Simulation summary

At the r²SCAN level, Mg2Ag4Au3 [C2/m] shows a formation energy of -0.27 eV/atom.